First-principles data

DFT (r2SCAN) run on amorphous In-Zn oxide (In:Zn = 5:1), nearest metal to an H on metal at an O vacancy holding two H (charge +2) (remark: such values missed their lab check, which had only other elements; a learned potential made the glass; some sites include a lasting rearrangement of the glass) finished: ¹¹⁵In C_Q magnitude (mean of 4 In sites) = 170 MHz, smallest ¹¹⁵In NMR quadrupolar coupling magnitude C_Q among 4 sites where the atom in question is indium = 116 MHz, maximum magnitude of the ¹¹⁵In quadrupolar coupling constant C_Q over 4 In sites = 279 MHz, 1σ dispersion in the magnitude of C_Q (e²qQ/h) for ¹¹⁵In over 4 indium sites = 74 MHz
HSE06 on r²SCAN geometries run on In-Ga-O in the amorphous phase (In:Ga at. ratio 2:1), metal atom (of those within 4 Å) whose 1s level changes most at interstitial H (charge +1) (remark: such values missed their lab check, which had only other elements; a learned potential made the glass; some sites include a lasting rearrangement of the glass) finished: ¹¹⁵In C_Q magnitude (mean of 19 In sites) = 227 MHz, smallest ¹¹⁵In NMR quadrupolar coupling magnitude C_Q among 19 sites where the atom in question is indium = 56 MHz, maximum magnitude of the ¹¹⁵In quadrupolar coupling constant C_Q over 19 In sites = 380 MHz, 1σ dispersion in the magnitude of C_Q (e²qQ/h) for ¹¹⁵In over 19 indium sites = 90 MHz, ¹¹⁵In NMR quadrupolar coupling magnitude abs(C_Q), averaged over the 5 sites with 5 In–O bonds each = 281 MHz, ¹¹⁵In NMR quadrupolar coupling magnitude abs(C_Q), averaged over the 14 sites with 6 In–O bonds each = 208 MHz
LAK on r²SCAN geometries run on a-In–Ga–Zn–O with cation ratio In:Ga:Zn = 10:1:1, metal with a share of the trapped electrons at an O vacancy (charge 0) (remark: such values missed their lab check, which had only other elements; a learned potential made the glass; some sites may ionize in a larger cell; some sites include a lasting rearrangement of the glass) finished: ¹¹⁵In NMR quadrupolar coupling magnitude abs(C_Q), averaged over the 11 sites with 5 In–O bonds each = 172 MHz
DFT (r2SCAN) run on a-In–Ga–Zn–O with cation ratio In:Ga:Zn = 2:1:2, metal with a share of the trapped electrons at an O vacancy holding one H (charge -1; with two electrons trapped on metals) (remark: such values missed their lab check, which had only other elements; a learned potential made the glass; most sites may ionize in a larger cell; some sites aren't minima in HSE06; some sites include a lasting rearrangement of the glass; most sites are probably less stable than at charge +1) finished: ¹¹⁵In C_Q magnitude (mean of 28 In sites) = 258 MHz, smallest ¹¹⁵In NMR quadrupolar coupling magnitude C_Q among 28 sites where the atom in question is indium = 87 MHz, maximum magnitude of the ¹¹⁵In quadrupolar coupling constant C_Q over 28 In sites = 451 MHz, 1σ dispersion in the magnitude of C_Q (e²qQ/h) for ¹¹⁵In over 28 indium sites = 86 MHz, ¹¹⁵In NMR quadrupolar coupling magnitude abs(C_Q), averaged over the 6 sites with 3 In–O bonds each = 312 MHz, ¹¹⁵In NMR quadrupolar coupling magnitude abs(C_Q), averaged over the 13 sites with 4 In–O bonds each = 248 MHz